At the r²SCAN level, HfZrAs [I4/mmm] shows a volume of 19.5 Å³/atom. According to r²SCAN, the (0001) face of rhombohedral La<sub>3</sub>Ir<sub>2</sub> [No. 166] has a surface energy of 0.30 J/m2. At the r2SCAN+U level, tetragonal ordered Ba<sub>0.5</sub>Sr<sub>1.5</sub>FeTiO<sub>6</sub> [No. 123] shows a mass that the first step gives off as O2 of 0.7 %. According to GGA-PBEsol, the (230) face of monoclinic La<sub>5</sub>ThAlGe<sub>5</sub> [No. 11] has a surface energy of 0.97 J/m2. At the r²SCAN level, the (310) face of V-phase Sc<sub>2</sub>AlSi<sub>2</sub> shows a work function of 3.90 eV. At the r²SCAN level, trigonal Mg<sub>3</sub>Be<sub>12</sub>Al<sub>2</sub>N<sub>12</sub> [No. 162] shows a shear modulus of 182 GPa and a Young's modulus of 425 GPa. According to r²SCAN, tetragonal Ca<sub>5</sub>Ag<sub>2</sub>N<sub>4</sub> [No. 130] has a volume of 18.9 Å³/atom. At the r²SCAN level, Li3La4ZnSbO4Te3 [Cm] shows a net magnetic moment of 0.00 μB/atom.